Simulation summary

crystal & case & method & remark & result \\
\hline
amorphous ternary oxide containing gallium and zinc in a mole ratio of 5 to 1 & Ga atom (bonded to 4 O; 3.10 Å from the defect) at an O vacancy holding one H (charge -1; as H on metal; the missing O was bonded to 3 Ga; nearest metals Ga at 1.8 Å, Ga at 1.8 Å, Ga at 1.9 Å, Zn at 3.6 Å and Ga at 3.6 Å) & r2SCAN meta-GGA & such values missed their lab check; a learned potential made the glass; metals trap two of the electrons & C_Q (e²qQ/h) of ⁷¹Ga -10.4 MHz; electric field gradient asymmetry parameter 0.85 \\
amorphous Ga2O3 & Ga atom (bonded to 5 O; 3.96 Å from the defect) at interstitial H (charge -1; as a hydroxyl; nearest metals Ga at 2.3 Å, Ga at 2.3 Å, Ga at 2.4 Å, Ga at 2.5 Å and Ga at 2.9 Å) & r2SCAN meta-GGA & such values missed their lab check; a learned potential made the glass; metals trap two of the electrons; includes a lasting rearrangement of the glass & C_Q (e²qQ/h) of ⁷¹Ga -23.1 MHz; electric field gradient asymmetry parameter 0.25 \\
amorphous ternary oxide containing indium and gallium in a mole ratio of 1 to 5 & Ga atom (bonded to 4 O; 3.22 Å from the defect) at an O vacancy holding one H (charge +1; as H on metal; the missing O was bonded to 1 In and 2 Ga; nearest metals Ga at 1.6 Å, In at 2.3 Å, Ga at 2.7 Å, Ga at 2.9 Å and Ga at 3.2 Å) & LAK on r2SCAN geometries & such values missed their lab check; a learned potential made the glass; includes a lasting rearrangement of the glass; the sign means little, as η is near 1 & C_Q (e²qQ/h) of ⁷¹Ga -17.5 MHz \\
amorphous In-Ga-Zn-O (In:Ga:Zn = 1:4:1) & Ga atom (bonded to 4 O; 2.76 Å from the defect) at an O vacancy holding two H (charge +2; as one H on metal and a hydroxyl; the missing O was bonded to 3 Ga; nearest metals Ga at 1.5 Å, Zn at 2.9 Å, Ga at 3.0 Å, Ga at 3.0 Å and Ga at 3.0 Å) & HSE06 on r2SCAN geometries & such values missed their lab check; a learned potential made the glass; includes a lasting rearrangement of the glass & C_Q (e²qQ/h) of ⁷¹Ga 27.4 MHz \\
amorphous ternary oxide containing gallium and zinc in a mole ratio of 2 to 1 & Ga atom (bonded to 4 O; 3.22 Å from the defect) at an O vacancy holding two H (charge 0; as two H on metals; the missing O was bonded to 3 Ga; nearest metals Ga at 1.8 Å, Ga at 2.1 Å, Ga at 2.2 Å, Zn at 3.4 Å and Ga at 3.5 Å) & HSE06 on r2SCAN geometries & such values missed their lab check; a learned potential made the glass & C_Q (e²qQ/h) of ⁷¹Ga -12.9 MHz \\
amorphous In-Ga oxide (In:Ga = 1:2) & Ga atom (bonded to 4 O; 3.51 Å from the defect) at interstitial H (charge +1; as a hydroxyl; nearest metals Ga at 2.3 Å, In at 2.7 Å, Ga at 3.1 Å, In at 3.3 Å and Ga at 3.3 Å) & HSE06 on r2SCAN geometries & such values missed their lab check; a learned potential made the glass & C_Q (e²qQ/h) of ⁷¹Ga -11.8 MHz \\
amorphous In-Ga-Zn oxide (In:Ga:Zn = 2:3:1) & Ga atom (bonded to 4 O at 1.81 to 1.92 Å), defect-free, quenched sample 7 & r2SCAN meta-GGA & such values missed their lab check; a learned potential made the glass & C_Q (e²qQ/h) of ⁷¹Ga 15.6 MHz; electric field gradient asymmetry parameter 0.52 \\